First-principles data

Formula  Symmetry  Method  Result
YbAc$_2$Mg  Fm-3m  r²SCAN  free-carrier plasma energy without interband screening 3.20 eV; first (lowest) plasmon energy 7.21 eV; solar energy absorption of an opaque layer 40 %; light transmittance τ$_v$ of a 10 nm layer 19 %; avg. Im ε$_{inter}$ for λ from 800 to 2500 nm 36
La$_5$In  P-62m  r²SCAN  free-carrier plasma energy without interband screening 2.63 eV; first (lowest) plasmon energy 9.83 eV; Q$_{LSP}$ (−ε′/ε″) at 633 nm 0.48; solar energy absorption of an opaque layer 29 %; light transmittance τ$_v$ of a 10 nm layer 18 %; width of the hyperbolic region 0.00 eV
Sr$_2$Pt$_3$AuBi$_4$  P-4m2  r2SCAN+rVV10  free-carrier plasma energy without interband screening 3.86 eV; minimum principal-axis bare plasma energy ħω_p,min 2.74 eV; first (lowest) plasmon energy 11.69 eV; Q$_{LSP}$ (−ε′/ε″) at 633 nm 0.23; solar energy absorption of an opaque layer 43 %; light transmittance τ$_v$ of a 10 nm layer 34 %
LaAu$_4$Al$_8$Si  I4/mmm  r²SCAN  free-carrier plasma energy without interband screening 4.26 eV; minimum principal-axis bare plasma energy ħω_p,min 3.24 eV; first (lowest) plasmon energy 15.14 eV; solar energy absorption of an opaque layer 42 %; light transmittance τ$_v$ of a 10 nm layer 29 %; width of the hyperbolic region 0.00 eV
Ni5RuZn6  Cmmm  r²SCAN  free-carrier plasma energy without interband screening 4.48 eV; minimum principal-axis bare plasma energy ħω_p,min 4.23 eV; first (lowest) plasmon energy 14.25 eV; Q$_{LSP}$ (−ε′/ε″) at 633 nm 0.29; solar energy absorption of an opaque layer 40 %; light transmittance τ$_v$ of a 10 nm layer 27 %
Ti$_4$CO  I4$_1$md  r²SCAN  free-carrier plasma energy without interband screening 2.72 eV; minimum principal-axis bare plasma energy ħω_p,min 2.29 eV; first (lowest) plasmon energy 15.71 eV; solar energy absorption of an opaque layer 47 %; light transmittance τ$_v$ of a 10 nm layer 24 %; width of the hyperbolic region 0.00 eV
Ba$_2$Pt$_3$Si$_5$  Ibam  r²SCAN  free-carrier plasma energy without interband screening 3.14 eV; minimum principal-axis bare plasma energy ħω_p,min 2.65 eV; first (lowest) plasmon energy 14.42 eV; Q$_{LSP}$ (−ε′/ε″) at 633 nm 0.13; solar energy absorption of an opaque layer 43 %; light transmittance τ$_v$ of a 10 nm layer 34 %
NbSb  P2$_1$3  r²SCAN  free-carrier plasma energy without interband screening 3.26 eV; first (lowest) plasmon energy 18.89 eV; solar energy absorption of an opaque layer 48 %; light transmittance τ$_v$ of a 10 nm layer 24 %; avg. Im ε$_{inter}$ for λ from 800 to 2500 nm 30
SnBi$_3$  R-3m  r2SCAN+rVV10  free-carrier plasma energy without interband screening 4.59 eV; minimum principal-axis bare plasma energy ħω_p,min 4.28 eV; first (lowest) plasmon energy 13.89 eV; Q$_{LSP}$ (−ε′/ε″) at 633 nm 1.0; solar energy absorption of an opaque layer 21 %; light transmittance τ$_v$ of a 10 nm layer 13 %
BaMgAgSb$_2$  I-4m2  r2SCAN+rVV10  free-carrier plasma energy without interband screening 3.32 eV; minimum principal-axis bare plasma energy ħω_p,min 2.58 eV; first (lowest) plasmon energy 11.44 eV; solar energy absorption of an opaque layer 59 %; light transmittance τ$_v$ of a 10 nm layer 40 %; width of the hyperbolic region 0.00 eV
SrPd$_4$CuIn$_2$  R-3m  r²SCAN  free-carrier plasma energy without interband screening 5.68 eV; minimum principal-axis bare plasma energy ħω_p,min 3.98 eV; first (lowest) plasmon energy 10.45 eV; Q$_{LSP}$ (−ε′/ε″) at 633 nm 0.75; solar energy absorption of an opaque layer 33 %; light transmittance τ$_v$ of a 10 nm layer 41 %
ScNiIr$_2$B  P4/mmm  r²SCAN  free-carrier plasma energy without interband screening 1.73 eV; minimum principal-axis bare plasma energy ħω_p,min 1.54 eV; first (lowest) plasmon energy 14.81 eV; solar energy absorption of an opaque layer 47 %; light transmittance τ$_v$ of a 10 nm layer 21 %; width of the hyperbolic region 0.00 eV